formula	case	functional	remark	result
CN(ads) on CoSi(100), mixed Co–Si termination	surface cell area 1.17 nm²	RPBE//rev-vdW-DF2	not checked against measurements; the surface itself rearranges; at best metastable in rev-vdW-DF2; lies above a mixture of thinner and denser layers in rev-vdW-DF2	adsorbate formation energy, averaged over all adsorbates at 10.2/nm², with respect to CH4(g), NH3(g) and H2(g) 3.46 eV
ML InSe/ML Ga2Te3 vdW heterostructure (Ga2Te3 in the polar α-In2Se3 phase)	1×1/1×1 stacking, polar layer strained to match, polarization pointing toward InSe on its tetrahedral side	rev-vdW-DF2	not checked against measurements; rough, as the gap is nearly or fully closed; a negative gap means that bands overlap	theoretical energy band gap -0.03 eV
C2H5 + Cl⁻ channel of DEA to gaseous C2H5Cl	parent molecule: chloroethane	r2SCAN-D4//ωB97X-D3(BJ)	not checked against measurements	thermodynamic threshold (T = 0 K) -0.16 eV
ZrO2 (polar orthorhombic Pca2₁) doped with Sc on 6.25% of the cation sublattice and charge-balanced by vacancies on 1.56% of O sites	(001) thin film under +3% epitaxial strain, equal biaxial, one Zr30Sc2O63 SQS supercell, single-domain, Cartesian 1 along the longest lattice vector of the polar cell, 3 along +P with fluorite as the zero of polarization	r2SCAN	not checked against measurements	piezoelectric modulus d33,f of a laterally clamped film along the surface normal -7.43 pm/V
gaseous MoF2(OH)	name: difluoro(hydroxo)molybdenum	ωB97M-V//ωB97X-D3(BJ)	not checked against measurements; a ground state's spin is unsure	EA (adiabatic) 0.97 eV; anion vertical electron detachment energy (VEDE) 1.07 eV
MFM capacitor at V = 0 (film: Pca21 Hf0.5Zr0.5O2 (001), both electrodes: Mo (110))	8 cation planes thick, ordered alloy, bcc Mo strained to fit the film, abrupt single-domain model, polarization counted from cubic fluorite, with Ti in place of all the outermost cations at its top interface, polarized toward the top interface	r2SCAN+rVV10	not checked against measurements	top-interface n-type SBH change from its stoichiometric value 0.59 eV
atomic F adsorbed on Ir(111), with a quarter layer of O in fcc hollows (2×2)	coverage 0.98 per nm²	r2SCAN+rVV10	-	adsorption-induced deformation energy of the surface 0.04 eV; interaction energy of adsorbate and substrate frozen in their adsorbed geometries -3.68 eV; nonlocal dispersion contribution to the adsorption energy -0.10 eV; change in zero-point vibrational energy on adsorption 0.05 eV; maximum harmonic frequency of the adsorbate 531 1/cm
MoO2Cl2/Mo(321)	-	RPBE//rev-vdW-DF2	the same calculation in rev-vdW-DF2 missed its lab check on binding energies; some starts fell apart, so it may be short-lived	Gibbs adsorption energy within the harmonic approximation at 200 °C and 10 Pa -2.72 eV; Gibbs adsorption energy within the harmonic approximation at 300 °C and 10 Pa -2.43 eV; Gibbs adsorption energy within the harmonic approximation at 400 °C and 10 Pa -2.14 eV